First-principles data

DFT-r2SCAN run on Cl replacing Cu at the Σ5 [001](210) symmetrical tilt boundary of fcc Cu, one Cl atom per 0.14 nm² of boundary, pulled along its normal at 0 K with the lateral lattice held, 30-site bicrystal 3.6 Å across at its narrowest with boundaries 12 Å apart, strain counted from the clean bicrystal's length (remark: not fully relaxed) finished: largest inscribed sphere radius at 27% strain, with atoms treated as points = 2.9 Å, largest lateral slip between neighbouring atoms at 27% strain = 2.1 Å
DFT-r2SCAN run on Σ5 (310)[001] symmetric tilt grain boundary in CsCl-type NiAl, pulled along its normal at 0 K with the lateral lattice held, 112-site bicrystal 5.7 Å across at its narrowest with boundaries 13 Å apart, 450 eV cutoff, strain counted from the clean bicrystal's length (remark: not fully relaxed) finished: largest inscribed sphere radius at 24% strain, with atoms treated as points = 3.3 Å, largest lateral slip between neighbouring atoms at 24% strain = 2.7 Å
DFT-r2SCAN run on Bi replacing Al at the Σ5 [001](210) symmetrical tilt boundary of fcc Al, one Bi atom per 0.18 nm² of boundary, pulled along its normal at 0 K with the lateral lattice held, 32-site bicrystal 4.0 Å across at its narrowest with boundaries 15 Å apart, strain counted from the clean bicrystal's length (remark: not fully relaxed) finished: largest inscribed sphere radius at 24% strain, with atoms treated as points = 3.2 Å, largest lateral slip between neighbouring atoms at 24% strain = 5.6 Å